Within PBEsol ΔSCF on r2SCAN+rVV10 geometries, a surface Al atom (bonded to 5 O; 0.6 Å below the adsorbate-free surface's top heavy atom) beside reacted ZnMe2 (split into CH3Zn (on O) and CH3 (on Al)) on clean α-Al2O3(0001) (θ = 0.73 nm⁻²) (remark: its lab check passed, but had no case like this; its calibration, in a metal, may not carry over; other products may be lower) is found to have an EB(Al 2p3/2) (adsorbate-free surface E_vac = 0, calibrated to one experimental line) of 78.31 eV.

SiH4 on Ge(100)-(2×1) with each dimer atom capped by a single H (non-dissociative adsorption, θ = 0.78 nm⁻²) was studied in r2SCAN+rVV10, where its adsorbate charge state from Bader charge analysis (net charge, electron gain negative) equals -0.01 e and its ΔE_vac on adsorption equals 0.00 eV.

Within transition-state theory on rev-vdW-DF2//r2SCAN+rVV10, the reaction O-H* + Hf(NMe2)4 → O-Hf(NMe2)3* + HNMe2 (Hf(NMe2)4 = tetrakis(dimethylamido)hafnium) at a full inhibitor layer of (dimethylamino)trimethylsilane (bound by SiMe3(NMe2) + H* → SiC3H9* + C2H7N; 3.4 per nm²), less one molecule per cell, on amorphous InGaZnO4 with 6.9 OH per nm² (1.16 nm² cell, gas at 10 Pa) (remark: not checked against measurements; one patch of a glass that a learned potential made; the slab has a lower form; with estimated vibrations) is found to have a log10 of the net rate per site in s⁻¹ at 150 °C, for this reaction in the absence of competing ones of -14.0, a log10 of the net rate per site in s⁻¹ at 250 °C, for this reaction in the absence of competing ones of -12.6 and a log10 of the net rate per site in s⁻¹ at 350 °C, for this reaction in the absence of competing ones of -11.6.

A surface O atom (bonded to Si, and to Al of the adsorbate; 0.3 Å below the adsorbate-free surface's top heavy atom) beside the adsorbed product of the step O-H* + AlCl3 → O-AlCl2* + HCl on α-cristobalite SiO2(101) with 4.9 single silanols per nm² (coverage 0.61 per nm²) was studied in r2SCAN+rVV10 (remark: the product may have lower forms), where its interatomic distance between bonded O and Si atoms equals 1.60 Å and its substrate–adsorbate bond distance d(O–Al) equals 1.71 Å.

The reaction Co(en)* + 2 Cl* → Co vacancy + CoCl2(en)(g) (en = ethylenediamine) at a top Co atom (originally bonded to 5 Cl) on CoCl2 (10-14) (A = 1.49 nm² per surface cell) was studied in ωB97M-V//r2SCAN+rVV10 (remark: not checked against measurements), where its ΔE_des of the etch product equals 2.96 eV.

Within RPBE//rev-vdW-DF2, the bond scission of adsorbed CH3C(O)CC(CH3)O that gives CH3C(O)CC(CH2)O* and H* on molybdenum (110) (remark: not checked against measurements) is found to have a reaction energy E_rxn, non-interacting separate adsorbates of 0.01 eV.

the gas-phase reaction Al(NMe2)3 → AlH(NMe2)2 + MeN=CH2 was studied in ωB97M(2)//PBE0-D3(BJ) (remark: not checked against measurements), where its Δ‡H at 298 K (one step) equals 185.0 kJ/mol.

The reaction H(g) + H* → H2(g) (abstraction by a radical) at a surface Si atom on H-covered Si(001)-2×1, with one P atom just under the site (lateral cell area of 2.36 nm²) was studied in HSE06-D3(BJ)//r2SCAN+rVV10 (remark: not checked against measurements; its electronic state is in doubt), where its adsorption energy of the reactant before it reacts (negative values mean binding) equals -0.02 eV, its energy of the separated products relative to the separated reactants equals -2.16 eV and its energy of the adsorbed products relative to the separated reactants, before desorption equals -2.24 eV.

Within optB88-vdW//r2SCAN+rVV10, the reaction [C5H7O2]* + Mo(C6H6)2 → [C5H7O2]Mo(C6H6)* + C6H6 at a full inhibitor layer of acetylacetone (enol) (bound by Hacac → C5H7O2* + ½ H2; 2.7 per nm²) on W(110) (clean surface) (slab cell with a surface area of 1.48 nm²) (remark: not checked against measurements; from a constrained structure, not a true saddle) is found to have an Ea from the adsorbed state of 2.15 eV.

Within r2SCAN+rVV10, the reaction Si-CH3 + H2 → Si-H + CH4 of one molecule with one Si-CH3 bond in amorphous Si40C44H60 (SiC:H, [H] = 42 at.%) (at one 1.88 Å bond picked for a low transition state and for a low product, with the attacked Si bonded to 2 C and 2 Si, and the leaving C to 3 H and 1 Si at angles of 108°, 109° and 114° to the bond) (remark: this method missed its lab check on reaction energies; the glass is a bond-switching model) is found to have a Gibbs free energy of reaction at 25 °C with the byproduct released to the gas phase and each gas at 1 bar of -0.47 eV, a Gibbs free energy of reaction at 400 °C with the byproduct released to the gas phase and each gas at 1 bar of -0.55 eV and a Gibbs free energy of reaction at 900 °C with the byproduct released to the gas phase and each gas at 1 bar of -0.59 eV.

Cu_Si in Si (elemental silicon) (N↑ − N↓ equivalent to 1 μB at q = 0 and 0 μB at q = -1) was studied in r²SCAN (remark: the spin is unsure; this method missed its lab check), where its transition level ε(0/-1) measured from the VBM equals 0.31 eV and its transition level ε(0/-1) measured down from the CBM equals 0.46 eV. As measured, Si (Fd-3m) has a defect level above the valence band of 0.49 eV (for Cu, 300 K, acceptor) and a defect level above the valence band of 0.49 eV (for Cu, acceptor, 0/- level).

An O atom (bonded to 4 In; 3.28 Å from the defect) at an O vacancy (charge 0; the missing O was bonded to 2 In and 1 Ga; nearest metals Ga at 1.6 Å, In at 2.0 Å, In at 2.2 Å, Ga at 3.0 Å and In at 3.5 Å) in amorphous In-Ga oxide (In:Ga = 3:1) was studied in HSE06 on r2SCAN geometries (remark: such values missed their lab check; a learned potential made the glass; the sign means little, as η is near 1), where its ¹⁷O NMR quadrupolar coupling parameter C_Q equals -1.73 MHz.

One H2 molecule in a-Si2N2O was studied in rev-vdW-DF2 on r2SCAN+rVV10 geometries (remark: not checked against measurements; a learned potential made the glass), where its energy barrier for permeation from the gas phase to the highest saddle point on the most favourable path through the glass, median across 5 simulation cells equals 1.19 eV and its 5-cell median of the bottleneck energy on the easiest diffusion path through the glass, relative to the most stable site equals 1.29 eV.

a single Mo adatom on Ru(0001), with a quarter layer of O in hcp hollows (2×2) (adsorbed without reacting with the surface) was studied in RPBE (remark: the same calculation in r2SCAN+rVV10 missed its lab check; rests on an intact structure that is metastable against reacting with the surface), where its adatom binding energy Eb, free-atom reference (positive = bound) equals 3.39 eV.

The reaction [CH3O]* + Mo(PhEt)2 → [CH3O]Mo(PhEt)* + PhEt (Mo(PhEt)2 = bis(ethylbenzene)molybdenum) at a full inhibitor layer of trimethoxy(propyl)silane (bound by Si(nPr)(OMe)3 → SiC5H13O2* + CH3O*; 1.7 per nm²) on pristine TiN(100) (slab cell with a surface area of 1.78 nm²) was studied in optB88-vdW//r2SCAN+rVV10 (remark: not checked against measurements), where its ΔE, separated reactants → adsorbed products equals 0.98 eV and its reaction energy between isolated reactants and isolated products equals 0.32 eV.

Within r²SCAN, Li on Zn's site next to interstitial H in wurtzite ZnO in P63mc (charge 0, C3v symmetry, local vibrational mode: the 4th highest of 5, in a phonon gap) is found to have a fractional contribution to the kinetic energy of the mode from one oxygen atom located 0.97 Å from the defect hydrogen of 0.51, a fractional contribution of the defect's lithium atom to the kinetic energy of the mode of 0.13, a kinetic energy fraction of the mode localized on a Zn atom near the defect of 0.07, a fractional contribution of the defect's hydrogen atom to the kinetic energy of the mode of 0.03, a squared amplitude of the normalized mass-weighted eigenvector on a Zn atom 2.60 Å from the defect Li of 0.02 and a squared amplitude of the normalized mass-weighted eigenvector on a Zn atom 2.61 Å from the defect Li of 0.02.

the MoO2Cl2/monoclinic HfO2(001) adsorption system, bare surface (coverage 0.95 per nm², reacted: split into MoO2Cl (on Hf and O) and Cl (on Hf), 1 Mo-Cl bond opened) was studied in RPBE-D3//r2SCAN+rVV10 (remark: not checked against measurements; the surface is metastable, as it has a lower form; other products may be lower), where its energy change on reactive adsorption of the gas-phase molecule (negative if exothermic) equals -3.18 eV.

The reaction GaCH3(g) + H* → GaH(CH3)* (insertion in a surface bond) at a surface P atom on H-passivated InP(001) with a 2×2 reconstruction (one H adsorbed on each dimer, 1.39 nm² slab cell) was studied in transition-state theory on RPBE//r2SCAN+rVV10 (remark: not checked against measurements), where its decadic logarithm of the rate per available site in 1/s, from the gas phase over the barrier, at 1 Torr and 400 °C equals -0.5, its decadic logarithm of the rate per available site in 1/s, from the gas phase over the barrier, at 1 Torr and 550 °C equals 0.0 and its decadic logarithm of the rate per available site in 1/s, from the gas phase over the barrier, at 1 Torr and 700 °C equals 0.5.

Chlorine atoms randomly occupying nitrogen lattice sites in Ta2N (tantalum heminitride) in No. 164 (defect-to-lattice-site ratio 6.1:100, corresponding to 18% of the nitrogen positions) was studied in r2SCAN on PBEsol geometries (remark: many defects may have changed form on relaxing; not fully relaxed), where its density of states at the Fermi level equals 0.44 states/(eV atom).

An O atom (bonded to 3 In and 1 Ga; 3.12 Å from the defect) at interstitial H (charge +1; as a hydroxyl; nearest metals In at 2.6 Å, In at 2.7 Å, In at 2.7 Å, In at 3.0 Å and Ga at 3.0 Å) in indium gallium oxide (amorphous, 1 In per 1 Ga) was studied in HSE06 on r2SCAN geometries (remark: such values missed their lab check; a learned potential made the glass; includes a lasting rearrangement of the glass), where its ¹⁷O NMR quadrupolar coupling parameter C_Q equals -2.00 MHz.

Within harmonic transition-state theory on optB88-vdW//rev-vdW-DF2, the reaction HF* → F* + H* on Si-terminated tetragonal MoSi2(112) precovered with 14.5 F per nm² (1.24 nm² cell) (remark: the same calculation in rev-vdW-DF2 missed its lab check on clean surfaces' barriers; the layer has a lower arrangement that the search missed; the surface itself rearranges; the layer rearranges into a higher form than its reference, and a lower one may exist; may include a further rebuilding of the surface) is found to have a log10(sr) at 300 °C, with sr the reactive sticking coefficient without blocking by the layer of -7.9.

gaseous InCl3(OMe2)⁺ (doublet, cation of: trichloro(dimethyl ether)indium) was studied in ωB97X-D3(BJ), where its ZPE correction equals 2.335 eV.

interstitial oxygen in amorphous indium gallium zinc oxide (In:Ga:Zn = 2:1:2) (settles as a peroxide anion when the defect charge is 0, O coordination 1.98 Å (Ga) and 2.24 Å (In), partner O coordination 1.95 and 1.99 Å (both Zn)) was studied in r²SCAN (remark: a learned potential made the glass; not checked against measurements, and a related check on crystals missed; a single hole may be bound too weakly; one site in one model; a lower form of another sort isn't counted), where its transition level ε(0/-1) measured down from the CBM equals 0.24 eV and its transition level ε(0/-1) measured from the VBM equals 0.88 eV.

Within scalar-relativistic PBE0, a pair of neutral Si and Re atoms in vacuum (lowest-energy state found, with respect to the isolated atoms) (remark: not checked against measurements) is found to have a pair interaction energy at an interatomic distance of 0.6 Å of 815.2 eV, a pair interaction energy at an interatomic distance of 0.7 Å of 480.8 eV and a pair interaction energy at an interatomic distance of 0.8 Å of 297.2 eV.

Within HISS, a Si dangling bond (backed by three C) near the interface of SiO2 on the polar faces of 4H-SiC (0.8 Å into the 4H-SiC from interface 1, the Si face, (0001), of 4H-SiC against SiO2, total charge 0, reaction: Si-H → bare Si + H in a nearby bond) (remark: one path at one site in one model; the bonds that change differ from those named; an end point may not be fully relaxed; the reactants have a lower arrangement; a lower spin state wasn't relaxed; the same calculation in HSE06 missed its lab check) is found to have a forward reaction barrier of 4.16 eV.

an atomic H adlayer on N-terminated ε-TaN(10-11) (lateral cell area: 1.12 nm²) was studied in r2SCAN+rVV10//rev-vdW-DF2 (remark: not checked against measurements), where its ΔEf per adsorbate at 0.9 nm^-2 vs. H2(g), mean equals -1.04 eV, its ΔEf per adsorbate at 3.6 nm^-2 vs. H2(g), mean equals -1.05 eV, its ΔEf per adsorbate at 7.1 nm^-2 vs. H2(g), mean equals -0.94 eV, its ΔEf per adsorbate at 14.3 nm^-2 vs. H2(g), mean equals -0.71 eV, its ΔEf per adsorbate at 17.9 nm^-2 vs. H2(g), mean equals -0.66 eV and its ΔEf per adsorbate at 21.4 nm^-2 vs. H2(g), mean equals -0.49 eV.

Within B2GP-PLYP-D3(BJ)//ωB97X-D3(BJ), the gas-phase dissociative electron attachment e⁻ + SiCl3(OSiH3) → SiCl2(OSiH3) + Cl⁻ (remark: not checked against measurements) is found to have a thermochemical threshold at 0 K of 1.23 eV.

a rutile cell of 12 TiO2 formula units in which 2 Mg and 4 Ta occupy Ti sites (lowest arrangement found, stress-free, space group Cmmm, the ideal rutile cell's axes a ≤ b) was studied in r2SCAN+rVV10 (remark: this method missed its lab check; undoped rutile TiO2 comes out much too soft), where its soft-mode frequency along the a axis equals 67 cm^-1, its ω_soft (E ∥ b) equals 67 cm^-1, its soft-mode frequency along the c axis equals 109 cm^-1, its relative weight of the soft mode in the phonon part of the permittivity (E ∥ a) equals 0.46, its fractional soft-mode contribution to ε_ion along b equals 0.46 and its relative contribution of the soft mode to the lattice dielectric constant along c equals 0.63.

A B atom (in B2H4; bonded to 2 H and B, and to 2 Ru of the surface) of reacted B2H6 (split into B2H4 (on Ru) and 2 × H (on Ru)) on bare RuAl(110) (coverage 1.00 per nm²) was studied in r2SCAN on r2SCAN+rVV10 geometries (remark: other products may be lower), where its ground-state q_Bader(B) equals 0.35 e, its B Bader charge (core-hole state, incl. hole charge) equals -0.88 e and its Bader electrons gained by the adsorbate upon core-hole creation (overestimates the charge transfer) equals 1.30.

Within r²SCAN, P-4m2 Si3Ge with 2.5×10²⁰ Bi atoms/cm³ occupying 0.694% of the Si positions (ordered alloy, periodic array of neutral dopants, site beside 2 Si and 2 Ge, at the undoped r2SCAN lattice, site symmetry mm2, no spin-orbit coupling) (remark: the same calculation in HSE06 missed its lab check; another form is close in energy, and other methods may prefer it) is found to have a Drude effective mass of the dopant-free host with as many conduction electrons, modelled with rigid bands of 0.435 m₀ and a ħω_p (unscreened, undoped host in the RBA, equal electron density) of 0.892 eV.

an isolated slab with 6 metal-atom layers built from bulk P42/nmc ZrO2 in the (001) orientation (orientation given for a 3.6 × 3.6 × 5.2 Å bulk cell, each surface carrying 4 adsorbed H2O per 26 Å²) was studied in r2SCAN on r2SCAN+rVV10 geometries (remark: the same calculation in r2SCAN+rVV10 missed its lab check; it may have no barrier to the lower form; only metastable), where its surface energy per unit area (mean of both faces, relative to the crystal and free H2O at 0 K) equals -0.80 J m⁻² and its adsorption energy per H2O relative to the bare film (negative if favorable) equals -0.879 eV.

La,W-codoped polar orthorhombic Hf0.5Zr0.5O2 (Pca2₁) with 12.5% La and 6.25% W on the cation sites (zero external stress, random alloy modelled by one Hf13Zr13La4W2O64 SQS) was studied in HSE (remark: not checked against measurements), where its isotropic aggregate bulk modulus, (KV + KR)/2 equals 140 GPa and its polycrystalline shear modulus in the Hill approximation equals 74 GPa.